First-principles data

WC predicts that Pt7Pd intermetallic (No. 225) (at 6 GPa) has a density of electronic states g(E) within roughly 0.2 eV on either side of the Fermi level of 1.816 states/eV per atom.